Calculated properties

Q: What does GGA-PBEsol give for HgTe [P3221] (+2.25% biaxial strain in the (0001) plane)?
A: The strain-induced change in total energy is 3.583 meV atom⁻¹ and the average in-plane stress (σxx + σyy)/2 (tensile > 0) is 0.826 GPa.

Experiment gives SiC (2H, P63mc) at ambient pressure a band gap of 3.35 eV (indirect).
Q: What does HSE give for 2H-silicon carbide (under 10 GPa pressure)?
A: The calculated electronic band gap is 3.21 eV.

Q: What does MS2 give for LiLaPbP2 [Pmmm, #47] (biaxially strained by -2.25% in the (001) plane)?
A: The density of states N(E) averaged over approximately EF ± 0.2 eV is 0.258 states/eV per atom.

Q: What does PBE+D3(BJ) give for MgSbSe3 [R-3, #148]?
A: The formation energy per atom is -0.48 eV per atom.

Q: What does revPBE give for ZrMoN2 [P-3m1, #164]?
A: The density of states N(E) averaged over approximately EF ± 0.2 eV is 0.313 states/eV per atom and the ⟨vF⟩ is 3.622 10⁵ m/s.

Task: estimate the GGA-PBEsol result for half-Heusler ZrPdSn.
Answer: bulk elastic modulus 132 GPa

Task: estimate the GGA-PBE result for Zr3Ga2 [P4/mbm, #127] (using the Nb3Ga2 cell parameters).
Answer: density of states N(E) averaged over approximately EF ± 0.2 eV 0.938 states/eV per atom

Q: What does PBE+U give for BST50 [R3m, #160] ((0001) plane strained biaxially by +2%, remaining dimensions unchanged)?
A: The effective mass of electrons is 1.84 m_e.

Q: What does GGA-PBE give for Mg2SnGeO6 [R3, #146]?
A: The calculated electronic band gap is 2.59 eV.

Q: What does HSE give for a sheet of zirconium pentatelluride (remark: doubtful: the step to a band edge, which was taken from another method's bands, may not hold here)?
A: The calculated electronic band gap is 0.00 eV.

Task: estimate the GGA-PBE result for MgHgSeTe [R3m] (remark: doubtful: the gap is so narrow that the bands may be inverted).
Answer: effective mass of electrons 0.04 m_e

Q: What does SevenNet-0 (machine-learned potential) give for Sn3Se2Te [P-3m1, #164] (biaxially strained by -1.5% in the (0001) plane)?
A: The lowest optical-branch frequency at the BZ center (negative for an imaginary mode) is -52.72 cm⁻¹.